Task: estimate the PBEsol on HSE06 geometries result for Ni on Hf's site in monoclinic HfO2 (space group P21/c) (charge +1, spin 1/2, about C1 symmetry, nucleus: O with 1 Ni at 1.85 Å and 2 Hf at 2.10 to 2.14 Å, 2.55 Å from the atom with the most spin) (remark: a lower, rearranged state exists; the ground state is unsure).
Answer: isotropic hyperfine parameter a for ¹⁷O -7.50 MHz, oxygen-17 anisotropic hyperfine constant b, defined by A∥ = a + 2b -11.2 MHz, e²qQ/h for ¹⁷O -7.10 MHz and site spin magnetisation (Voronoi-cell integration) 0.068 electrons

Task: estimate the HSE06 hybrid DFT result for Pt_Si in α-quartz SiO₂ (charge +1, spin 1/2, about C2 symmetry, nucleus: O with 2 Si at 1.60 to 1.61 Å, 4.27 Å from the atom with the most spin, mean of 2 alike) (remark: the ground state is unsure).
Answer: isotropic hyperfine parameter a for ¹⁷O -4.30 MHz, oxygen-17 anisotropic hyperfine constant b, defined by A∥ = a + 2b -2.96 MHz, e²qQ/h for ¹⁷O -5.10 MHz, η_EFG 0.13, site spin magnetisation (Voronoi-cell integration) 0.015 electrons and s-orbital spin population in the atom's PAW sphere 0.001 electrons